When Sb on Si's site next to Zn on Si's site in diamond cubic Si (space group Fd-3m) (charge -1) is calculated with r2SCAN meta-GGA (remark: such values missed their lab check; one k-point can split like atoms by about 0.3 eV; the frozen core may make Si's shifts 10 to 20% too large), the initial-state Si 2p core-level binding-energy shift relative to the perfect crystal, averaged over 3 atoms 2.9 Å from the defect center is -0.97 eV, the initial-state Si 2p core-level binding-energy shift relative to the perfect crystal, averaged over 3 atoms 3.2 Å from the defect center is -0.04 eV, the initial-state Si 2p core-level binding-energy shift relative to the perfect crystal, averaged over 6 atoms 4.0 Å from the defect center is -0.37 eV and the initial-state Si 2p core-level binding-energy shift relative to the perfect crystal, averaged over 3 atoms 4.7 Å from the defect center is -0.42 eV.
We ran r2SCAN meta-GGA on a P-on-Si substitution next to an O monovacancy in α-quartz SiO₂ (space group P3₂21) (charge state +1) (remark: such values missed their lab check; the frozen core may make Si's shifts 10 to 20% too large) and found that its initial-state Si 2p core-level shift ΔEB with respect to the perfect crystal for the atom at 1.8 Å from the defect centre is 1.56 eV, its initial-state Si 2p core-level shift ΔEB with respect to the perfect crystal for the atom at 3.2 Å from the defect centre is 1.24 eV, its initial-state Si 2p core-level shift ΔEB with respect to the perfect crystal for the atom at 3.5 Å from the defect centre is 1.37 eV, its initial-state Si 2p core-level shift ΔEB with respect to the perfect crystal for the atom at 3.6 Å from the defect centre is 1.25 eV and its initial-state Si 2p core-level shift ΔEB with respect to the perfect crystal for the atom at 4.0 Å from the defect centre is 0.82 eV.
When a N-on-C substitution next to H in an interstitial position in 4H-SiC (4H polytype, 0 charge state, C site with 4 Si neighbors at 1.89 Å) is calculated with r2SCAN meta-GGA (remark: such values missed their lab check; the frozen core may make Si's shifts 10 to 20% too large), the initial-state Si 2p core-level binding-energy shift relative to the perfect crystal, averaged over 2 atoms 1.4 Å from the defect center is 0.48 eV, the initial-state Si 2p core-level binding-energy shift relative to the perfect crystal, averaged over 2 atoms 2.6 Å from the defect center is 0.55 eV, the initial-state Si 2p core-level shift ΔEB with respect to the perfect crystal for the atom at 2.7 Å from the defect centre is 0.01 eV, the initial-state Si 2p core-level shift ΔEB with respect to the perfect crystal for the atom at 2.8 Å from the defect centre is -0.07 eV and the initial-state Si 2p core-level binding-energy shift relative to the perfect crystal, averaged over 2 atoms 3.6 Å from the defect center is 0.00 eV.